DFT results

Task: estimate the LAK + Boltzmann transport with a constant mean free path result for Ag₂BaGe₂ (#139) (r2SCAN-optimized geometry) (remark: the same calculation in r2SCAN missed its lab check).
Answer: ordinary RH (B ∥ a, B → 0, 295 K) 0.466 ×10⁻¹⁰ m³/C, ordinary Hall coefficient R0 in the low-field limit (T = 295 K, H ∥ c, negative for electrons) -0.007 ×10⁻¹⁰ m³/C and direction-averaged initial slope dρ_H/dB of the ordinary Hall resistivity at 295 K (negative if electron-like) 0.309 ×10⁻¹⁰ m³/C

Q: What does HSE06 + Boltzmann transport with a constant relaxation time give for Sn₄RuLi (#140) (r2SCAN-optimized geometry) (remark: the same calculation in r2SCAN missed its lab check on Hall coefficients for a constant mean free path; so anisotropic that a polycrystal's value can lie far from the mean)?
A: The ordinary RH (B ∥ a, B → 0, 295 K) is 4.94 ×10⁻¹⁰ m³/C, the ordinary Hall coefficient R0 in the low-field limit (T = 295 K, H ∥ c, negative for electrons) is 14.4 ×10⁻¹⁰ m³/C and the direction-averaged initial slope dρ_H/dB of the ordinary Hall resistivity at 295 K (negative if electron-like) is 8.08 ×10⁻¹⁰ m³/C.

Task: estimate the PBEsol + Boltzmann transport with a constant mean free path result for GaCaGe (#194) (r2SCAN-optimized geometry) (remark: the same calculation in r2SCAN missed its lab check; the mean Hall coefficient's sign depends on the scattering that is assumed; so anisotropic that a polycrystal's value can lie far from the mean).
Answer: ordinary RH (B ∥ a, B → 0, 295 K) -11.8 ×10⁻¹⁰ m³/C, ordinary Hall coefficient R0 in the low-field limit (T = 295 K, H ∥ c, negative for electrons) -3.09 ×10⁻¹⁰ m³/C and direction-averaged initial slope dρ_H/dB of the ordinary Hall resistivity at 295 K (negative if electron-like) -8.89 ×10⁻¹⁰ m³/C

Task: estimate the r2SCAN with spin–orbit coupling + Boltzmann transport with a constant mean free path result for NiSrSi₃ (#107) (r2SCAN-optimized geometry) (remark: the same calculation in r2SCAN missed its lab check).
Answer: ordinary RH (B ∥ a, B → 0, 295 K) 0.631 ×10⁻¹⁰ m³/C, ordinary Hall coefficient R0 in the low-field limit (T = 295 K, H ∥ c, negative for electrons) 2.13 ×10⁻¹⁰ m³/C and direction-averaged initial slope dρ_H/dB of the ordinary Hall resistivity at 295 K (negative if electron-like) 1.13 ×10⁻¹⁰ m³/C

Q: What does LAK + Boltzmann transport with a constant relaxation time give for Zr5Ir3 (P63/mcm) (r2SCAN structure) (remark: the same calculation in r2SCAN missed its lab check on Hall coefficients for a constant mean free path; so anisotropic that a polycrystal's value can lie far from the mean)?
A: The ordinary RH (B ∥ a, B → 0, 295 K) is 0.112 ×10⁻¹⁰ m³/C, the ordinary Hall coefficient R0 in the low-field limit (T = 295 K, H ∥ c, negative for electrons) is -28.5 ×10⁻¹⁰ m³/C and the direction-averaged initial slope dρ_H/dB of the ordinary Hall resistivity at 295 K (negative if electron-like) is -9.44 ×10⁻¹⁰ m³/C.

Task: estimate the r2SCAN + Boltzmann transport with a constant relaxation time result for RhHfGe (#189) (r2SCAN-optimized geometry) (remark: this method missed its lab check on Hall coefficients for a constant mean free path).
Answer: ordinary RH (B ∥ a, B → 0, 295 K) 1.78 ×10⁻¹⁰ m³/C, ordinary Hall coefficient R0 in the low-field limit (T = 295 K, H ∥ c, negative for electrons) 6.30 ×10⁻¹⁰ m³/C and direction-averaged initial slope dρ_H/dB of the ordinary Hall resistivity at 295 K (negative if electron-like) 3.29 ×10⁻¹⁰ m³/C

Task: estimate the LAK + Boltzmann transport with a constant mean free path result for Sr3In4Pb (Cmcm) (r2SCAN structure, axes a < b < c) (remark: the same calculation in r2SCAN missed its lab check; the mean Hall coefficient's sign depends on the scattering that is assumed; so anisotropic that a polycrystal's value can lie far from the mean).
Answer: ordinary RH (B ∥ a, B → 0, 295 K) -42.8 ×10⁻¹⁰ m³/C, ordinary low-field Hall coefficient RH for B ∥ b at 295 K (negative for electrons) -15.4 ×10⁻¹⁰ m³/C, ordinary Hall coefficient R0 in the low-field limit (T = 295 K, H ∥ c, negative for electrons) 33.0 ×10⁻¹⁰ m³/C and direction-averaged initial slope dρ_H/dB of the ordinary Hall resistivity at 295 K (negative if electron-like) -8.40 ×10⁻¹⁰ m³/C

Q: What does HSE06 + Boltzmann transport with a constant mean free path give for RuAl6 (Cmcm) (r2SCAN structure, axes b < a < c) (remark: the same calculation in r2SCAN missed its lab check; a component's sign depends on the scattering that is assumed; so anisotropic that a polycrystal's value can lie far from the mean)?
A: The ordinary RH (B ∥ a, B → 0, 295 K) is -1.23 ×10⁻¹⁰ m³/C, the ordinary low-field Hall coefficient RH for B ∥ b at 295 K (negative for electrons) is -3.78 ×10⁻¹⁰ m³/C, the ordinary Hall coefficient R0 in the low-field limit (T = 295 K, H ∥ c, negative for electrons) is 12.3 ×10⁻¹⁰ m³/C and the direction-averaged initial slope dρ_H/dB of the ordinary Hall resistivity at 295 K (negative if electron-like) is 2.42 ×10⁻¹⁰ m³/C.